Simulation summary

At the r2SCAN+rVV10 level, C7H12O4 (P-1, No. 2) shows an average Bader volume of C of 7.4 Å^3, an average Bader volume of H of 5.1 Å^3 and an average Bader volume of O of 17.2 Å^3.
At the r2SCAN level, Y6RhSe5 (yttrium rhodium selenide) (C2/m, No. 12) shows an average Bader volume of Y of 16.0 Å^3, an average Bader volume of Rh of 34.8 Å^3 and an average Bader volume of Se of 32.3 Å^3.
At the r2SCAN level, Ni2Cu2AuZn2 (C2/m) shows an average Bader volume of Ni of 11.6 Å^3, an average Bader volume of Cu of 11.9 Å^3, an average Bader volume of Au of 17.9 Å^3 and an average Bader volume of Zn of 11.4 Å^3.
According to r2SCAN, the Sr-Ca-Ni compound SrCa3Ni8 (R3m, No. 160) has an average Bader volume of Sr of 16.2 Å^3, an average Bader volume of Ca of 12.5 Å^3 and an average Bader volume of Ni of 16.4 Å^3.
According to r2SCAN, Ba3Ag4Al2 (C2/m) has an average Bader volume of Ba of 29.8 Å^3, an average Bader volume of Ag of 33.3 Å^3 and an average Bader volume of Al of 20.9 Å^3.
At the r2SCAN level, the Co-Ru-Ir compound CoRuIr4 (Cmc21, No. 36) shows an average Bader volume of Co of 9.6 Å^3, an average Bader volume of Ru of 13.0 Å^3 and an average Bader volume of Ir of 14.8 Å^3.
At the r2SCAN level, the Rh-Zn-Ga compound Rh2Zn5Ga (Pbam, No. 55) shows an average Bader volume of Rh of 17.4 Å^3, an average Bader volume of Zn of 12.4 Å^3 and an average Bader volume of Ga of 12.5 Å^3.
According to r2SCAN+U, spinel HgCr2O4 has an average Bader volume of Hg of 19.7 Å^3, an average Bader volume of Cr of 8.1 Å^3 and an average Bader volume of O of 11.6 Å^3.